Simulation summary

LiHoW2O8 in P2/c, neutral W vacancy / r²SCAN (remark: 4f moments left out) / change of the net moment by a vacancy: 0.00 μB
orthorhombic Au$_3$Mg$_2$Ba in Cmcm, neutral Mg vacancy (VMg) / r²SCAN / change of the net moment by a vacancy: 0.00 μB
monoclinic Bi$_2$Sr$_2$O$_2$Te$_3$ in C2/m, neutral Bi vacancy (VBi) / r²SCAN / change of the net moment by a vacancy: 0.00 μB
orthorhombic ScAsS in Pnma, neutral As vacancy (VAs) / r2SCAN+rVV10 / change of the net moment by a vacancy: 0.00 μB